First-principles data

With r2SCAN+D4, we obtain for Ta4C3S2 (P-3m1) a total magnetic moment per atom of 0.00 μB per atom.

With HSEsol, we obtain for As2BeGe2Si3 (P-4m2) a total magnetic moment per atom of 0.00 μB per atom.

Calculations on F14MgSiXe4 (I4) with r2SCAN+rVV10 yield a total magnetic moment per atom of 0.00 μB per atom.

With hybrid DFT (HSE06), we obtain for Ca6O8Sn (Fm-3m) a total magnetic moment per atom of 0.00 μB per atom.

With hybrid DFT (HSE06), we obtain for MgN6Zr4 (C2) a total magnetic moment per atom of 0.00 μB per atom.

Calculations on Bi2La5O6 (I4/mmm) with DFT (r2SCAN) yield a total magnetic moment per atom of 0.00 μB per atom.

With DFT (r2SCAN), we obtain for π-SeSn (P213) a total magnetic moment per atom of 0.00 μB per atom.

With DFT (r2SCAN), we obtain for Tl2Ti2O7 (C2/m) a total magnetic moment per atom of 0.00 μB per atom.

Calculations on CaCl4IK (Imma) with HSEsol yield a total magnetic moment per atom of 0.00 μB per atom.

With r2SCAN+rVV10, we obtain for K4(O2)F2 (Cmmm) a total magnetic moment per atom of 0.00 μB per atom.

With r2SCAN+rVV10, we obtain for Cs2S4SnZn (C2/c) a total magnetic moment per atom of 0.00 μB per atom.

With DFT (r2SCAN), we obtain for Mg4Nb3Y (P4/mmm) a total magnetic moment per atom of 0.00 μB per atom.

With r2SCAN+rVV10, we obtain for BiHgNaSr (Amm2) a total magnetic moment per atom of 0.00 μB per atom.

Calculations on Na3Au2InO4 (I222) with DFT (r2SCAN) yield a total magnetic moment per atom of 0.00 μB per atom.

With DFT (r2SCAN), we obtain for BaMo6O12 (R-3) a total magnetic moment per atom of 0.00 μB per atom.

With DFT (PBEsol), we obtain for NbW3C3 (Pm-3m) a total magnetic moment per atom of 0.00 μB per atom.

Calculations on Cs6NaPb8Rb (Pa-3) with r2SCAN+rVV10 yield a total magnetic moment per atom of 0.00 μB per atom.

Calculations on Mn5O8Zn3 (R-3m) with r2SCAN+U yield a total magnetic moment per atom of 0.31 μB per atom.

Calculations on FeMnNi6 (P4/mmm) with DFT (r2SCAN) yield a total magnetic moment per atom of 1.32 μB per atom.

With DFT (r2SCAN), we obtain for N2SnSr (P212121) a total magnetic moment per atom of 0.00 μB per atom.

With DFT (r2SCAN), we obtain for Al9Co3Y2 (Cmcm) a total magnetic moment per atom of 0.00 μB per atom.

With hybrid DFT (HSE06), we obtain for BaCdF7Ga (C2/c) a total magnetic moment per atom of 0.00 μB per atom.

With hybrid DFT (HSE06), we obtain for AlSi3C3N (Pmm2) a total magnetic moment per atom of 0.00 μB per atom.

Calculations on ReV2W (P4/mmm) with DFT (r2SCAN) yield a total magnetic moment per atom of 0.00 μB per atom.

Calculations on CuTa4Te4 (Pbam) with rev-vdW-DF2 yield a total magnetic moment per atom of 0.00 μB per atom.

Calculations on Ti4NbN5 (R-3m) with DFT (r2SCAN) yield a total magnetic moment per atom of 0.00 μB per atom.

Calculations on O5P2 (C2/c) with DFT (r2SCAN) yield a total magnetic moment per atom of 0.00 μB per atom.

With DFT (r2SCAN), we obtain for C6Nb2WZr3 (C2/m) a total magnetic moment per atom of 0.00 μB per atom.

Calculations on As2Cd3Hg3Se12Sn2Tl2 (C2) with r2SCAN+rVV10 yield a total magnetic moment per atom of 0.00 μB per atom.

With HSE06+D3, we obtain for beta-GaS (P63/mmc) a total magnetic moment per atom of 0.00 μB per atom.

With DFT (r2SCAN), we obtain for Cu2IrO5 (C2/c) a total magnetic moment per atom of 0.00 μB per atom.

With hybrid DFT (HSE06), we obtain for BNa3Se3 (C2/c) a total magnetic moment per atom of 0.00 μB per atom.